Calculated properties

* C₈H₂₀Cl₄MoO₂ (#14): r²SCAN+rVV10 energy separation between the spin-up and spin-down valence band maxima 1.33 eV, opposite-spin conduction band edge above the CBM 0.88 eV